Crystal, Space group, Functional, Result
Ca2GdMoO6, P21/c, r2SCAN+U, saturation magnetization 0.71 T
FrClO4, Pnma, r2SCAN, average QTAIM atomic volume of Fr 41.0 Å3; average QTAIM atomic volume of Cl 5.5 Å3; average QTAIM atomic volume of O 18.0 Å3
Ca5Rh2Sb, I4/mcm, r2SCAN, average QTAIM atomic volume of Ca 16.5 Å3; average QTAIM atomic volume of Rh 37.8 Å3; average QTAIM atomic volume of Sb 57.5 Å3
Ti8In4BN3, P-3m1, r2SCAN, average volume per atom 14.8 A^3/atom
Ba2Pt3RhO12, R-3m, r2SCAN, C11 206 GPa; C12 91.0 GPa; C13 90.9 GPa; C33 220 GPa; C44 60.0 GPa; C14 -6.2 GPa
AmSI, R-3m, r2SCAN+rVV10, formation energy -1.74 eV atom⁻¹
Ba3(CO3)Cl4, Pnma, HSE06, calculated energy gap 6.51 eV
MnAuZn2, Fm-3m, r2SCAN, imaginary dielectric function ε_2 (interband only) at 0.5 eV 30; imaginary dielectric function ε_2 (interband only) at 0.75 eV 12; imaginary dielectric function ε_2 (interband only) at 1 eV 8.1; imaginary dielectric function ε_2 (interband only) at 1.25 eV 7.4; imaginary dielectric function ε_2 (interband only) at 1.5 eV 10; imaginary dielectric function ε_2 (interband only) at 2 eV 7.7